Within PBEsol, marcasite-type RuP2 (under uniaxial strain of +3% in the [100] direction, other dimensions fixed) is found to have a lowest zone-centre optic mode frequency (negative when imaginary) of 184.9 1/cm.
Zn2SeTe (P3m1) was studied in Stillinger-Weber (force field), where its atomic volume equals 25.6 A^3/atom.
Within PBE+D2, Al3PAsSb (P3m1) (at 4 gigapascals) is found to have a computed bandgap of 0.40 eV.
ZrHf2S6 (P-3m1) was studied in PBE, where its atomic volume equals 20.3 A^3/atom.
Within EAM (force field), Ni3Fe2 (R-3m) (-0.75% (0001) biaxial strain) is found to have a strain energy per atom of 1.372 meV atom⁻¹ and an avg. in-plane stress (+ = tension) of -2.756 GPa.
Within SCAN, MgZn5O6 (P3m1) (remark: doubtful: it includes the strain energy of another functional's geometry) is found to have an E_form of -1.88 eV atom⁻¹.
Within revPBE, NiPt2Fe (P4/mmm) is found to have a N(E) within ~0.2 eV of EF of 0.809 states/eV per atom, a spin polarisation near the Fermi level of -52.50 % and a highest spin magnetic moment among all atomic sites of 3.249 μ_B.
Within PBE, Ni9Li5As7 (P-6) is found to have a highest spin magnetic moment among all atomic sites of 0.000 μ_B.
Within r2SCAN+rVV10, Ag2CuSn (P3m1) (remark: doubtful) is found to have a N(E) within ~0.2 eV of EF of 0.304 states/eV per atom.
cubic AlLaO3 (under uniaxial strain of +3% in the [110] direction, other dimensions fixed) was studied in WC, where its mh* (harmonic average over directions) equals 0.938 m_0.
MnCrB8 (C2/m) (+1.5% (001) biaxial strain, out-of-plane dimension fixed) was studied in MACE-MPA-0 (machine-learned potential), where its strain energy per atom equals 7.240 meV atom⁻¹ and its avg. in-plane stress (+ = tension) equals 10.09 GPa.
Within PBEsol, Al3Ag (Cmmm) (under uniaxial strain of -0.8% in the [010] direction) is found to have a N(E) within ~0.2 eV of EF of 0.351 states/eV per atom.
Within MACE-MPA-0+D3(BJ) (machine-learned potential), Ba2YGaS5 (Cmc21) is found to have an atomic volume of 26.0 A^3/atom.
Within PBEsol, Li6CS (P-6m2) is found to have an E_form of -0.30 eV atom⁻¹.
Within LDA, InB2As3 (P-3m1) (at 4.5 gigapascals) is found to have a computed bandgap of 0.00 eV.
Within PBE, BiLiCe (F-43m) is found to have a net magnetic moment μ of 0.46 μ_B/atom.